atomic Cl adsorbed on Ru(0001), with a quarter layer of O in hcp hollows (2×2), coverage 0.99 per nm²
functional: vdW-DF2
shortest Cl-Ru bond length between adsorbate and surface: 2.61 Å